PBEsol run on PtSi (space group Pnma), substitutional O (O_Pt) in the off-centre configuration (remark: not checked against measurements; the crystal distorts easily, so it may depend on the cell) finished: formation energy relative to that of O's most stable site (extreme Pt-rich limit, where a native defect costs no energy) = 0.00 eV, formation energy relative to that of O's most stable site (extreme Si-rich limit, where a native defect costs no energy) = 0.00 eV, formation energy relative to that of O's most stable site (chemical potentials midway between their two extremes) = 0.00 eV